Computed values

Formula; Symmetry; System; lab value; Functional; Remark; Result
cubic double perovskite Sr2MgWO6; -; at 2 GPa; -; DFT (r2SCAN); doubtful; harmonic average of the effective mass of holes over crystal directions 1.325 mₑ
tetragonal Al3PAs2; I-4m2; -; -; PET-OMAD-S (machine-learned potential); -; "G_VRH 37.46 GPa; Young's modulus (Voigt–Reuss–Hill average) 95.79 GPa; second-order elastic constant C11 130.8 GPa; second-order elastic constant C12 30.85 GPa; second-order elastic constant C13 55.27 GPa; second-order elastic constant C33 104.8 GPa"
monoclinic AlGa2P3O12; C2; uniaxial strain ∥ [010]: +3%; -; PET-OMat-S (machine-learned potential); -; volume 13.9 Å³ per atom
face-centered cubic Ru; -; -; "Ru (P63/mmc): shear modulus 172 GPa; Ru (hcp, P63/mmc): Young's modulus 432 GPa"; DFT (LDA); -; "electronic density of states near the Fermi level (within about 0.2 eV) 1.025 states/eV per atom; Fermi velocity averaged over the Fermi surface 7.146 10⁵ m/s; G_VRH 217.5 GPa; Young's modulus (Voigt–Reuss–Hill average) 543.5 GPa; second-order elastic constant C11 553.5 GPa; second-order elastic constant C12 265.2 GPa"